Calculated properties

crystal & space group & theory & result \\
\hline
KCaMg3Bi3 & P-6 & HSE06 hybrid DFT & theoretical min. direct gap 0.27 eV \\
Ba2HfS4 & I4/mmm & HSE06 hybrid DFT & theoretical min. direct gap 1.78 eV; theoretical band gap in the presence of spin-orbit coupling 1.62 eV \\